1. NpH2Cl8 in C2/m: r2SCAN+rVV10 formation energy -1.25 eV per atom
2. AuSn4Se2S in P2/m: r2SCAN+rVV10 formation energy -0.33 eV per atom
3. Ta2CuAu in P4mm: r2SCAN formation energy -0.03 eV per atom
4. Ba3PtS2 in Immm: r2SCAN+rVV10 formation energy -1.85 eV per atom
5. Rb3Ac3PaSe8 in R-3m: r2SCAN+rVV10 formation energy -1.98 eV per atom
6. Pt2Zn13 in P-1: r2SCAN formation energy -0.21 eV per atom
7. La3NiZn3 in Imm2: r2SCAN formation energy -0.32 eV per atom
8. GdO(OH) in P21/m: r2SCAN formation energy -2.78 eV per atom
9. C15H11BrN2O in P-1: r2SCAN+rVV10 formation energy -0.08 eV per atom
10. PtBr2 in P2_1/c: r2SCAN+rVV10 formation energy -0.26 eV per atom [measured: PtBr2 (phase not stated): formation enthalpy = -0.283 eV/atom (298 K)]
11. C12H20Cl8N2Ni3O2 in P-1: r2SCAN+rVV10 formation energy -0.48 eV per atom
12. Hf2TiNi4As4 in Pm: r2SCAN formation energy -0.76 eV per atom
13. Sr3Al2Ge2 in Immm: r2SCAN formation energy -0.60 eV per atom
14. Mg2Ni3Sn3 in P6_3/mcm: r2SCAN formation energy -0.14 eV per atom
15. BaGeF6 in Fm-3m: r2SCAN formation energy -3.29 eV per atom
16. MnSe2O5 in Pbcn: r2SCAN+U formation energy -1.24 eV per atom
17. TaSeS2 in Pnma: r2SCAN formation energy -0.81 eV per atom
18. Rh6InGa5 in Cmmm: r2SCAN formation energy -0.66 eV per atom
19. Zr2GaN in P6_3/mmc: r2SCAN formation energy -1.27 eV per atom
20. Hg3ZrSe2Br6 in P-3m1: r2SCAN+rVV10 formation energy -0.92 eV per atom
21. Cs4PdAs2S8 in P-1: r2SCAN+rVV10 formation energy -0.89 eV per atom
22. BaFeOsO6 in P312: r2SCAN+U formation energy -1.82 eV per atom
23. Ce4PaO10 in I4/mmm: r2SCAN formation energy -3.83 eV per atom
24. BiRhTe in P2_13: r2SCAN formation energy -0.42 eV per atom
25. TlLaBr4 in C2/c: r2SCAN+rVV10 formation energy -1.75 eV per atom
26. TbAsS in Pnma: r2SCAN formation energy -1.82 eV per atom
27. RaMn(PO4)F2 in P2_1/c: r2SCAN+U formation energy -2.96 eV per atom
28. SrCaZn2 in Amm2: r2SCAN formation energy -0.21 eV per atom
29. LiIn2NpBr6 in P2_1/c: r2SCAN+U formation energy -1.42 eV per atom
30. ErCuW2O8 in P2/c: r2SCAN formation energy -2.48 eV per atom
31. Li2NpSnSe4 in P2/m: r2SCAN formation energy -1.25 eV per atom
32. Pd8AgAs2 in Cm: r2SCAN formation energy -0.25 eV per atom